Computed values

cubic ruthenium aluminide [Pm-3m, no. 221], dissolved Cd, rich limits from the elemental reference phases or the onset of spontaneous vacancy formation, neglecting secondary compound phases | PBEsol on r2SCAN geometries (remark: the same calculation in r2SCAN missed its lab check; this route is in doubt) | equilibrium activation energy of diffusion by Ru vacancies, from its most stable site (Ru-rich): 4.05 eV | equilibrium activation energy of diffusion by Al vacancies, from its most stable site (Ru-rich): 6.27 eV | equilibrium activation energy of diffusion by Ru vacancies, from its most stable site (Al-rich): 2.80 eV | equilibrium activation energy of diffusion by Al vacancies, from its most stable site (Al-rich): 10.03 eV
cubic RuTi [Pm-3m, no. 221], dissolved Zr, rich limits from the elemental reference phases or the onset of spontaneous vacancy formation, neglecting secondary compound phases | r2SCAN (remark: this method missed its lab check; may not be converged with the cell's size; this route is in doubt) | equilibrium activation energy of diffusion by Ru vacancies, from its most stable site (Ru-rich): 10.90 eV | equilibrium activation energy of diffusion by Ru vacancies, from its most stable site (Ti-rich): 5.81 eV
tetragonal Ru2Al3 [I4/mmm, no. 139], dissolved K, rich limits from the elemental reference phases or the onset of spontaneous vacancy formation, neglecting secondary compound phases | PBEsol on r2SCAN geometries (remark: the same calculation in r2SCAN missed its lab check; may not be converged with the cell's size; this route is in doubt) | equilibrium activation energy of diffusion by Ru vacancies, from its most stable site (Ru-rich): 5.76 eV | equilibrium activation energy of diffusion by Ru vacancies, from its most stable site (Al-rich): 3.02 eV
RuSi [Pm-3m], dissolved Sb, rich limits set by the pure elements or spontaneous vacancies, ignoring other compounds | PBEsol on r2SCAN geometries (remark: the same calculation in r2SCAN missed its lab check; may not be converged with the cell's size; this route is in doubt) | equilibrium activation energy of diffusion by Ru vacancies, from its most stable site (Ru-rich): 8.16 eV | equilibrium activation energy of diffusion by Ru vacancies, from its most stable site (Si-rich): 5.40 eV